We ran r2SCAN on orthorhombic MgO₈Sb₂Ti (Immm) and found that its bulk modulus is 189 GPa.
When the (102) face of tetragonal Ge₅N₈Zn₂ (P4̄2m) is calculated with r2SCAN, the surface energy is 1.94 J/m2.
When Al2TiO5 (P-1) is calculated with a learned potential, harmonic, on a structure that the potential relaxed and DFT didn't, the lowest optical phonon at Γ (negative if imaginary) by a learned potential is 105 cm⁻¹, the highest phonon at Γ without the LO shift by a learned potential is 922 cm⁻¹, the lowest phonon among the waves that double the cell (negative if imaginary) by a learned potential is 58 cm⁻¹, the most imaginary phonon (negative, or 0 if there is none) by a learned potential is 0 cm⁻¹, the top of the phonon spectrum by a learned potential is 987 cm⁻¹ and the mean phonon frequency by a learned potential is 468 cm⁻¹.
We ran G0W0 with spin-orbit coupling on B8 magnesium telluride and found that its calculated band gap is 1.84 eV. Measurements on MgTe (zincblende, F-43m) find a band gap of 3.4 eV (direct, low temperature).
When Cs3RbAuCl3 (Pm-3m) (temperature: 600, bands: hse06, doping: 21) is calculated with Boltzmann transport at a constant relaxation time (r²SCAN's bands fitted to HSE06's, with spin-orbit coupling), the Seebeck coefficient with 10²¹ electrons per cm³ at 600 K from the bands alone is -76 μV/K, the conductivity mass with 10²¹ electrons per cm³ at 600 K is 1.17 mₑ, the complexity factor with 10²¹ electrons per cm³ at 600 K is 1.2, the peak power factor with electrons at 600 K for 10 fs is 14.8 μW/(cm K²), the peak power factor with electrons at 600 K for 10 fs along the best axis is 14.8 μW/(cm K²) and the ratio of the best axis's peak power factor with electrons at 600 K to the worst axis's at that doping is 1.0.
We ran Meep, on r²SCAN+rVV10 with the gap of HSE06 on HgCdAs4 (C2221) and found that its wire-grid extinction ratio at 365 nm is 40.6 dB and its wire-grid transmittance at 365 nm is 62 %.
When Ba2Pt2Zn (I4/mmm) is calculated with r²SCAN, for the best-conducting or the mean polarisation, the energy of the lowest plasmon for the best-conducting or the mean polarisation is 7.76 eV.
We ran r2SCAN on the (101) face of tetragonal Cs₂GaLuO₄ (I4̄) and found that its surface energy is 0.74 J/m2.
When triclinic Li₅Nb₅O₁₈W (P1) is calculated with HSE06, the net magnetic moment is 0.00 μB/atom.
We ran r2SCAN on monoclinic Al₃CuNa₂Se₆ (C2/c) and found that its density is 3.86 g/cm³, its energy above competing phases is -4 meV/atom and its cohesive energy is 3.74 eV/atom.
We ran r2SCAN on orthorhombic strontium scandate (Pnma) and found that its bulk modulus is 155 GPa.
We ran r2SCAN on B-Nb2O5 (C2/c) and found that its density is 5.22 g/cm³, its energy above competing phases is -75 meV/atom and its cohesive energy is 6.76 eV/atom. As measured, it has a density of 5.29 g/cm³ (B, X-ray). As measured, Nb2O5 (phase not stated) has a cohesive energy of 6.85 eV per atom (atomization enthalpy at 298 K, from measured heats, thermochemical cycle).